Computed values

NaCaCdInBr6 (space group R3) / r²SCAN+rVV10 / hole effective mass (harmonic mean over directions): 3.321 mₑ / mixing enthalpy with respect to R3 NaCa2InBr6 and R3 NaCd2InBr6: 4.713 meV atom⁻¹
Ba4Cd2Sb3P (space group Cm) / r²SCAN+rVV10 / hole effective mass (harmonic mean over directions): 0.393 mₑ
KAsS2 (space group P-3m1) / WC / hole effective mass (harmonic mean over directions): 0.923 mₑ
AgAuBi2O4 (space group C2/m) / GGA-PBEsol / hole effective mass (harmonic mean over directions): 1.487 mₑ / Voigt–Reuss–Hill shear modulus: 19.21 GPa / VRH Young's modulus: 52.47 GPa / Γ-point frequency of the computational cell's topmost phonon branch: 640.6 cm-1 / mixing enthalpy with respect to C2/m AuBiO2 and C2/m AgBiO2: -5.771 meV atom⁻¹ / polycrystalline Poisson's ratio ν (Hill average): 0.365
BeZn3S4 (space group P-4m2) / r²SCAN+D4 / hole effective mass (harmonic mean over directions): 0.447 mₑ
ZnScAlSSe3 (space group P1) / LDA (remark: doubtful) / hole effective mass (harmonic mean over directions): 1.952 mₑ
ScInO3 (space group Pna2_1) / r²SCAN (remark: doubtful) / hole effective mass (harmonic mean over directions): 2.297 mₑ
Mg2HgZn3S6 (space group P3m1) / GGA-PBEsol / hole effective mass (harmonic mean over directions): 0.482 mₑ / Voigt–Reuss–Hill shear modulus: 23.23 GPa / VRH Young's modulus: 62.44 GPa / C11: 97.67 GPa / C12: 52.05 GPa
Lu3Cu2AgO6 (space group C2/m) / r²SCAN (remark: doubtful) / hole effective mass (harmonic mean over directions): 4.468 mₑ
Ag2AlGaS4 (space group I-4) / r²SCAN / hole effective mass (harmonic mean over directions): 0.758 mₑ / Γ-point frequency of the computational cell's topmost phonon branch: 433.2 cm-1 / mixing enthalpy with respect to I-42d AgGaS2 and I-42d AgAlS2: 1.268 meV atom⁻¹
Rb3GaP2O8 (space group C2/m) / r²SCAN (remark: doubtful) / hole effective mass (harmonic mean over directions): 2.252 mₑ
Y3CuO6 (space group P-1) / BLYP (remark: doubtful) / hole effective mass (harmonic mean over directions): 1.441 mₑ
Be2SnGeP4 (space group I-4) / EV93 / hole effective mass (harmonic mean over directions): 0.273 mₑ
Pb5CdS6 (space group C2/m) / r²SCAN / hole effective mass (harmonic mean over directions): 0.487 mₑ
Ba5SeS3Te (space group Cm) / r²SCAN (remark: doubtful) / hole effective mass (harmonic mean over directions): 0.593 mₑ
In3P2As (space group P-4m2) / r²SCAN / hole effective mass (harmonic mean over directions): 0.128 mₑ
ordered Na0.5Li1.5O (space group P-4m2) / HSE06 (remark: doubtful) / hole effective mass (harmonic mean over directions): 1.655 mₑ
BaTiV2O8 (space group P-3m1) / MS0 (remark: doubtful) / hole effective mass (harmonic mean over directions): 2.196 mₑ
Zn2AlNO2 (space group Cmc2_1) / GGA-PBEsol / hole effective mass (harmonic mean over directions): 0.976 mₑ / Voigt–Reuss–Hill shear modulus: 61.66 GPa / VRH Young's modulus: 163.7 GPa / polycrystalline Poisson's ratio ν (Hill average): 0.327 / v_L (polycrystal): 6.928 km/s
Ca2Au2SeTeF2 (space group P4mm) / LDA (remark: doubtful) / hole effective mass (harmonic mean over directions): 0.873 mₑ
calcite-type magnesium carbonate, biaxially strained by -1.5% in the (0001) plane / GLLB-SC / hole effective mass (harmonic mean over directions): 3.592 mₑ
ordered Mg0.5Cd0.5O (space group Pmmn) / GGA-PBEsol / hole effective mass (harmonic mean over directions): 1.296 mₑ / Voigt–Reuss–Hill shear modulus: 70.42 GPa / VRH Young's modulus: 182.5 GPa / polycrystalline Poisson's ratio ν (Hill average): 0.296 / v_L (polycrystal): 6.258 km/s
Ca2BiSbO6 (space group R3) / r²SCAN+D4 / hole effective mass (harmonic mean over directions): 1.768 mₑ
AlGaSe5 (space group I-4) / HSE06 (remark: doubtful) / hole effective mass (harmonic mean over directions): 0.644 mₑ
ordered Mg0.6Zn0.4Se (space group R-3m) / PBEsol+U / hole effective mass (harmonic mean over directions): 0.546 mₑ
Na3Ba2CaP2Sb (space group Amm2) / TASK / hole effective mass (harmonic mean over directions): 0.562 mₑ
In4AlSbP4 (space group Imm2) / r²SCAN / hole effective mass (harmonic mean over directions): 0.190 mₑ / Γ-point frequency of the computational cell's topmost phonon branch: 416.0 cm-1 / mixing enthalpy with respect to Imm2 In4AlSb5 and Imm2 In4AlP5: 28.24 meV atom⁻¹
Ca2CdZn2Te5 (space group I-4m2) / r²SCAN+D4 / hole effective mass (harmonic mean over directions): 0.533 mₑ
Mg2GeS4 (space group Fd-3m) / rSCAN / hole effective mass (harmonic mean over directions): 0.405 mₑ
HfSnPtSe5S (space group P1) / r²SCAN (remark: doubtful) / hole effective mass (harmonic mean over directions): 0.879 mₑ
YIn2AlN4 (space group I-4) / r²SCAN (remark: doubtful) / hole effective mass (harmonic mean over directions): 2.127 mₑ
MgCd2ZnS4 (space group Pm) / LDA / hole effective mass (harmonic mean over directions): 0.467 mₑ